Calculated properties

Compound; Symmetry; System; Functional; Remark; Substitution energy [eV]
Ag3AsS4; I-42m; Bi substituting for S, 1 in 32; DFT-PBEsol; -; 1.16
NbRh; P4/mmm; Co-on-Nb substitution (CoNb), 1 of 16 replaced; DFT-PBEsol; doubtful; 0.14
MgCu2SiSSe3; Cm; Cl substituting for S, 1 in 4; DFT-r2SCAN; -; 1.11
Sr2TiRuO6; Fm-3m; La-on-Sr substitution (LaSr), 1 of 8 replaced; r2SCAN+rVV10; doubtful: it includes the strain energy of another functional's geometry; -1.77
ordered GaP0.25As0.25Sb0.5; I-4; Te-on-P substitution (TeP), 1 of 4 replaced; r2SCAN+D4; doubtful; 1.18
La3Ir7Pd2; C2/m; Pt substituting for Ir (6-fold site), 1 in 21; OFR2; doubtful: it includes the strain energy of another functional's geometry; -0.71
GaAlNP; P-4m2; Pb-on-Al substitution (PbAl), 1 of 8 replaced; DFT-PBEsol; -; 3.06
LaPdZnGe2; I-4m2; Ga substituting for Zn, 1 in 5; PET-OMat-S (machine-learned potential); -; 0.19
Y5Rh2Ag; Fmmm; Mg-on-Ag substitution (MgAg), 1 of 4 replaced; PET-OMat-S (machine-learned potential); -; 0.81
In5AlP6; C2; Sn substituting for P (site 3 of 3), 1 in 18; DFT-HSE06; doubtful: it includes the strain energy of another functional's geometry; 2.45
chalcopyrite CdSnAs2; -; Mn-on-Cd substitution (MnCd), 1 of 8 replaced; PET-OMat-S (machine-learned potential); -; 0.52
HfTa2N; P4/nmm; Zr substituting for Hf, 1 in 8; DFT-r2SCAN; -; -0.17
CaNiN; P42/mmc; B-on-N substitution (BN), 1 of 8 replaced; DFT-PBEsol; -; 2.70
EuCuGa3; I4mm; Si substituting for Ga (5-fold site), 1 in 15; PET-OMat-S (machine-learned potential); not the ground state; -0.04
chalcopyrite CuGaS2; -; Ta-on-Ga substitution (TaGa), 1 of 8 replaced; PET-OMat-S (machine-learned potential); -; 1.48
Ca2Ta2O7; C2/m; Hf-on-Ta substitution (HfTa), 1 of 6 replaced; r2SCAN+rVV10; -; 1.94